Ga2PAs (space group C2) / DFT-PBE / avg. NN distance at the Ga site (4 neighbors) 2.435 Å
monoclinic GaSe (space group C2/m) / r²SCAN+D3(BJ) / avg. NN distance at the Ga site (4 neighbors) 2.468 Å
monoclinic ordered Ga0.25Al0.75N (space group Cm) / DFT-PBE / avg. NN distance at the Ga site (4 neighbors) 1.958 Å